HSE06 predicts that the potassium niobium chloride KNb2Cl11 (P-1) has a calculated band gap of 3.18 eV.